At the PBEsol level, Ir self-diffusion along the coincidence interface of Ir(111) with bcc Ta(110) (6:5 interface supercell, azimuthal rotation 19.5°, misfit strain of 0.8% and -1.3% taken up by Ta) (remark: the same calculation in r2SCAN missed its lab check; an idealized interface; metastable, as the host can rebuild around the defect) shows a migration barrier of the Ir vacancy (along [-101]) of 1.49 eV and a migration barrier of the Ir vacancy (along [1-21]) of 1.53 eV.